DFT results

According to HSE06 hybrid DFT, the Cl-vacancy pair (Clᵢ–V(Si)) in silicon (in its lowest form at each charge) (remark: the spin is unsure; a charge isn't stable at this strain) has a charge transition level ε(+2/+1) relative to the VBM at -2% biaxial strain in the (001) plane, most favorable defect orientation of -0.005 eV and a charge transition level ε(+2/+1) relative to the VBM at +2% biaxial strain in the (001) plane, most favorable defect orientation of -0.022 eV.